Calculated properties

## gaseous RhH2F, name: fluorodihydridorhodium
binary-encounter-Bethe (BEB) theory on Hartree-Fock orbitals with an ωB97M-V threshold results
remark: not checked against measurements; a species has a lower, rearranged form
total cross section for ionization by electron impact at 12 eV: 0.130 Å²

## gaseous SOCl2, name: thionyl chloride
binary-encounter-Bethe (BEB) theory on G0W0 levels//ωB97X-D3(BJ) results
remark: not checked against measurements
total cross section for ionization by electron impact at 12 eV: 0.0685 Å²
total cross section for ionization by electron impact at 15 eV: 1.20 Å²
total cross section for ionization by electron impact at 20 eV: 3.62 Å²
total cross section for ionization by electron impact at 30 eV: 7.21 Å²
total cross section for ionization by electron impact at 50 eV: 10.3 Å²
total cross section for ionization by electron impact at 70 eV: 11.0 Å²

## gaseous B(CF3), name: (trifluoromethyl)boron
binary-encounter-Bethe (BEB) theory on G0W0 levels//ωB97X-D3(BJ) results
remark: not checked against measurements
total cross section for ionization by electron impact at 12 eV: 0.172 Å²
total cross section for ionization by electron impact at 15 eV: 0.508 Å²
total cross section for ionization by electron impact at 20 eV: 1.40 Å²
total cross section for ionization by electron impact at 30 eV: 3.43 Å²
total cross section for ionization by electron impact at 50 eV: 5.60 Å²
total cross section for ionization by electron impact at 70 eV: 6.46 Å²

## gaseous Si(OH)2(OEt)2, name: diethoxydihydroxysilane
binary-encounter-Bethe (BEB) theory on G0W0 levels//ωB97X-D3(BJ) results
remark: not checked against measurements
total cross section for ionization by electron impact at 12 eV: 0.221 Å²
total cross section for ionization by electron impact at 15 eV: 1.84 Å²
total cross section for ionization by electron impact at 20 eV: 6.20 Å²
total cross section for ionization by electron impact at 30 eV: 13.2 Å²
total cross section for ionization by electron impact at 50 eV: 19.5 Å²
total cross section for ionization by electron impact at 70 eV: 21.3 Å²

## gaseous CH3OO, name: methylperoxyl radical
binary-encounter-Bethe (BEB) theory on G0W0 levels//ωB97X-D3(BJ) results
remark: not checked against measurements
total cross section for ionization by electron impact at 12 eV: 0.0776 Å²
total cross section for ionization by electron impact at 15 eV: 0.400 Å²
total cross section for ionization by electron impact at 20 eV: 1.42 Å²
total cross section for ionization by electron impact at 30 eV: 3.34 Å²
total cross section for ionization by electron impact at 50 eV: 5.27 Å²
total cross section for ionization by electron impact at 70 eV: 5.92 Å²

## gaseous ZnCl2(NMe3), name: dichloro(trimethylamine)zinc
binary-encounter-Bethe (BEB) theory on G0W0 levels//ωB97X-D3(BJ) results
remark: not checked against measurements
total cross section for ionization by electron impact at 12 eV: 0.623 Å²
total cross section for ionization by electron impact at 15 eV: 2.73 Å²
total cross section for ionization by electron impact at 20 eV: 6.96 Å²
total cross section for ionization by electron impact at 30 eV: 13.2 Å²
total cross section for ionization by electron impact at 50 eV: 18.6 Å²
total cross section for ionization by electron impact at 70 eV: 19.9 Å²

## gaseous Ni(OH)(hfac), name: (hexafluoroacetylacetonato)(hydroxo)nickel
binary-encounter-Bethe (BEB) theory on Hartree-Fock orbitals with an ωB97M-V threshold results
remark: not checked against measurements; its ionization threshold is unsure
total cross section for ionization by electron impact at 12 eV: 0.204 Å²
total cross section for ionization by electron impact at 15 eV: 0.831 Å²
total cross section for ionization by electron impact at 20 eV: 2.58 Å²
total cross section for ionization by electron impact at 30 eV: 7.73 Å²
total cross section for ionization by electron impact at 50 eV: 14.1 Å²
total cross section for ionization by electron impact at 70 eV: 17.0 Å²

## gaseous SiH3Me, name: methylsilane
binary-encounter-Bethe (BEB) theory on G0W0 levels//ωB97X-D3(BJ) results
remark: not checked against measurements
total cross section for ionization by electron impact at 12 eV: 0.00748 Å²
total cross section for ionization by electron impact at 15 eV: 0.917 Å²
total cross section for ionization by electron impact at 20 eV: 2.94 Å²
total cross section for ionization by electron impact at 30 eV: 5.68 Å²
total cross section for ionization by electron impact at 50 eV: 7.55 Å²
total cross section for ionization by electron impact at 70 eV: 7.74 Å²

## gaseous Al(nBu)Cl2, name: butyldichloroaluminium
binary-encounter-Bethe (BEB) theory on G0W0 levels//ωB97X-D3(BJ) results
remark: not checked against measurements
total cross section for ionization by electron impact at 12 eV: 0.264 Å²
total cross section for ionization by electron impact at 15 eV: 2.67 Å²
total cross section for ionization by electron impact at 20 eV: 7.75 Å²
total cross section for ionization by electron impact at 30 eV: 14.8 Å²
total cross section for ionization by electron impact at 50 eV: 20.2 Å²
total cross section for ionization by electron impact at 70 eV: 21.1 Å²

## gaseous ZrCl3(O2CH), name: trichloro(formato)zirconium
binary-encounter-Bethe (BEB) theory on G0W0 levels//ωB97X-D3(BJ) results
remark: not checked against measurements
total cross section for ionization by electron impact at 12 eV: 0.0449 Å²
total cross section for ionization by electron impact at 15 eV: 2.12 Å²
total cross section for ionization by electron impact at 20 eV: 6.33 Å²
total cross section for ionization by electron impact at 30 eV: 12.3 Å²
total cross section for ionization by electron impact at 50 eV: 17.3 Å²
total cross section for ionization by electron impact at 70 eV: 18.6 Å²

## gaseous ReF5, name: rhenium pentafluoride
binary-encounter-Bethe (BEB) theory on G0W0 levels//ωB97X-D3(BJ) results
remark: not checked against measurements
total cross section for ionization by electron impact at 12 eV: 0.0701 Å²
total cross section for ionization by electron impact at 15 eV: 0.269 Å²
total cross section for ionization by electron impact at 20 eV: 1.58 Å²
total cross section for ionization by electron impact at 30 eV: 4.72 Å²
total cross section for ionization by electron impact at 50 eV: 8.06 Å²
total cross section for ionization by electron impact at 70 eV: 9.52 Å²

## gaseous CoCl2, name: cobalt dichloride
binary-encounter-Bethe (BEB) theory on G0W0 levels//ωB97X-D3(BJ) results
remark: not checked against measurements
total cross section for ionization by electron impact at 12 eV: 0.0323 Å²
total cross section for ionization by electron impact at 15 eV: 1.29 Å²
total cross section for ionization by electron impact at 20 eV: 3.58 Å²
total cross section for ionization by electron impact at 30 eV: 6.60 Å²
total cross section for ionization by electron impact at 50 eV: 9.11 Å²
total cross section for ionization by electron impact at 70 eV: 9.69 Å²

## gaseous SiCl3(OiPr), name: trichloro(isopropoxy)silane
binary-encounter-Bethe (BEB) theory on Hartree-Fock orbitals with an ωB97M-V threshold results
remark: not checked against measurements
total cross section for ionization by electron impact at 12 eV: 0.105 Å²
total cross section for ionization by electron impact at 15 eV: 1.36 Å²

## gaseous In(CH2SiMe3)Cl2, name: dichloro(trimethylsilylmethyl)indium
binary-encounter-Bethe (BEB) theory on G0W0 levels//ωB97X-D3(BJ) results
remark: not checked against measurements
total cross section for ionization by electron impact at 12 eV: 0.641 Å²
total cross section for ionization by electron impact at 15 eV: 3.76 Å²
total cross section for ionization by electron impact at 20 eV: 10.2 Å²
total cross section for ionization by electron impact at 30 eV: 18.7 Å²
total cross section for ionization by electron impact at 50 eV: 25.4 Å²
total cross section for ionization by electron impact at 70 eV: 26.5 Å²

## gaseous PbCl3, name: lead trichloride
binary-encounter-Bethe (BEB) theory on G0W0 levels//ωB97X-D3(BJ) results
remark: not checked against measurements; too low, as an outer core shell is left out
total cross section for ionization by electron impact at 12 eV: 0.181 Å²
total cross section for ionization by electron impact at 15 eV: 2.46 Å²
total cross section for ionization by electron impact at 20 eV: 6.18 Å²
total cross section for ionization by electron impact at 30 eV: 10.8 Å²
total cross section for ionization by electron impact at 50 eV: 14.1 Å²
total cross section for ionization by electron impact at 70 eV: 14.4 Å²

## gaseous Ga(CH2SiMe3)Cl2, name: dichloro(trimethylsilylmethyl)gallium
binary-encounter-Bethe (BEB) theory on G0W0 levels//ωB97X-D3(BJ) results
remark: not checked against measurements
total cross section for ionization by electron impact at 12 eV: 0.467 Å²
total cross section for ionization by electron impact at 15 eV: 3.29 Å²
total cross section for ionization by electron impact at 20 eV: 9.50 Å²
total cross section for ionization by electron impact at 30 eV: 17.7 Å²
total cross section for ionization by electron impact at 50 eV: 24.0 Å²
total cross section for ionization by electron impact at 70 eV: 25.1 Å²

## gaseous TiBr4, name: titanium tetrabromide
binary-encounter-Bethe (BEB) theory on G0W0 levels//ωB97X-D3(BJ) results
remark: not checked against measurements
total cross section for ionization by electron impact at 12 eV: 0.583 Å²
total cross section for ionization by electron impact at 15 eV: 4.23 Å²
total cross section for ionization by electron impact at 20 eV: 9.49 Å²
total cross section for ionization by electron impact at 30 eV: 15.6 Å²
total cross section for ionization by electron impact at 50 eV: 19.7 Å²
total cross section for ionization by electron impact at 70 eV: 20.0 Å²

## gaseous BiBr3, name: bismuth tribromide
binary-encounter-Bethe (BEB) theory on G0W0 levels//ωB97X-D3(BJ) results
remark: not checked against measurements
total cross section for ionization by electron impact at 12 eV: 1.21 Å²
total cross section for ionization by electron impact at 15 eV: 4.65 Å²
total cross section for ionization by electron impact at 20 eV: 9.28 Å²
total cross section for ionization by electron impact at 30 eV: 14.6 Å²
total cross section for ionization by electron impact at 50 eV: 17.8 Å²
total cross section for ionization by electron impact at 70 eV: 17.6 Å²

## gaseous SiHFBrI, name: bromofluoroiodosilane
binary-encounter-Bethe (BEB) theory on G0W0 levels//ωB97X-D3(BJ) results
remark: not checked against measurements
total cross section for ionization by electron impact at 12 eV: 0.652 Å²
total cross section for ionization by electron impact at 15 eV: 2.69 Å²
total cross section for ionization by electron impact at 20 eV: 5.86 Å²
total cross section for ionization by electron impact at 30 eV: 10.0 Å²
total cross section for ionization by electron impact at 50 eV: 12.9 Å²
total cross section for ionization by electron impact at 70 eV: 13.2 Å²

## gaseous NbCl5(NMe3), name: pentachloro(trimethylamine)niobium
binary-encounter-Bethe (BEB) theory on G0W0 levels//ωB97X-D3(BJ) results
remark: not checked against measurements
total cross section for ionization by electron impact at 12 eV: 0.788 Å²
total cross section for ionization by electron impact at 15 eV: 4.80 Å²
total cross section for ionization by electron impact at 20 eV: 12.8 Å²
total cross section for ionization by electron impact at 30 eV: 23.6 Å²
total cross section for ionization by electron impact at 50 eV: 32.1 Å²
total cross section for ionization by electron impact at 70 eV: 33.5 Å²